{"compound": "Cu5Ge (1 0 0) surface", "space_group": "C2/m, No. 12", "system": "15.3 Å slab", "method": "LDA", "remark": "doubtful: it includes the strain energy of another functional's geometry", "γ_surf [J m⁻²]": 1.69}
{"compound": "SnRhY2 (1 0 0) surface", "space_group": "P21/m, No. 11", "system": "17.4 Å slab", "method": "LDA", "remark": "doubtful: it includes the strain energy of another functional's geometry", "γ_surf [J m⁻²]": 1.13}
{"compound": "Co4PtNi4", "space_group": "I4/mmm", "system": "(110) surface, 21.2 Å film", "method": "PET-OMat-S (machine-learned potential)", "γ_surf [J m⁻²]": 2.67}
{"compound": "Sc4RhGa3", "space_group": "P4/mmm", "system": "(110) surface, 4.7 Å film", "method": "r2SCAN", "γ_surf [J m⁻²]": 1.35}
{"compound": "SrCF (0 1 0) surface", "space_group": "C2/m, No. 12", "system": "8.1 Å slab", "method": "SevenNet-0 (machine-learned potential)", "γ_surf [J m⁻²]": 0.52}
{"compound": "Ga3AlN2P2", "space_group": "R3m", "system": "(11-20) surface, 3.5 Å film", "method": "r2SCAN", "γ_surf [J m⁻²]": 0.46}
{"compound": "HfRhCoGa", "space_group": "F-43m", "system": "(110) surface, 4.3 Å film", "method": "r2SCAN", "remark": "doubtful: it includes the strain energy of another functional's geometry", "γ_surf [J m⁻²]": 1.91}
{"compound": "YAg8", "space_group": "I4/mmm", "system": "(101) surface, 7.6 Å film", "method": "HSE06", "remark": "doubtful: it includes the strain energy of another functional's geometry", "γ_surf [J m⁻²]": 0.89}
{"compound": "PbSbO2I (1 0 0) surface", "space_group": "Cmcm, No. 63", "system": "5.7 Å slab", "method": "BEEF-vdW", "remark": "doubtful: it includes the strain energy of another functional's geometry", "γ_surf [J m⁻²]": 0.39}
{"compound": "YMg3Ca2 (1 1 0) surface", "space_group": "P4/mmm, No. 123", "system": "5.4 Å slab", "method": "PBEsol", "γ_surf [J m⁻²]": 0.73}
{"compound": "orthorhombic MnCsO4 (0 0 1) surface", "system": "4.0 Å slab", "method": "MACE-MPA-0 (machine-learned potential)", "γ_surf [J m⁻²]": 0.16}
{"compound": "ordered GaP0.5As0.5 (1 0 0) surface", "space_group": "Pca21, No. 29", "system": "10.2 Å slab", "method": "PBEsol", "γ_surf [J m⁻²]": 0.64}
{"compound": "Al2Cs2P2S (0 1 0) surface", "space_group": "C2/m, No. 12", "system": "9.9 Å slab", "method": "PBEsol", "γ_surf [J m⁻²]": 0.47}
{"compound": "Cu5PtSc6 (0 1 0) surface", "space_group": "Cmmm, No. 65", "system": "20.5 Å slab", "method": "PET-OMat-S (machine-learned potential)", "γ_surf [J m⁻²]": 1.16}
{"compound": "PtRh3 (1 1 0) surface", "space_group": "P4/mmm, No. 123", "system": "7.6 Å slab", "method": "r2SCAN", "γ_surf [J m⁻²]": 2.51}
{"compound": "Mn", "space_group": "R-3m", "system": "(0001) surface, 9.9 Å film", "method": "PBEsol", "γ_surf [J m⁻²]": 3.04}